| crystal | case | method | remark | bulk-to-free-surface segregation energy of a substitutional solute, bulk MoSi2 to MoSi2 fracture surface (negative ⇒ segregation favoured) [eV] |
|---|---|---|---|---|
| Co substituting for Si at the coincidence interface of tetragonal MoSi2(110) with Ti-terminated TiN(111) | one solute atom per 0.71 nm², matched at 4:9 surface cells, rotated by 0.1°, TiN strained by 0.9% and 0.6% | r2SCAN | not checked against measurements; an idealized interface, with no sites tried inside the TiN; the conductor would break within itself first | -1.59 |